Computed values

When Bi(0001) on YF3(111) (β-YF3 structure) is calculated with r²SCAN+rVV10 with HSE06 band edges, the Schottky barrier Φn is 4.10 eV.